Computed values

formula  space group  theory  calculated band-gap energy [eV]
CaLaCuTe3  P21/m  HSE03  1.0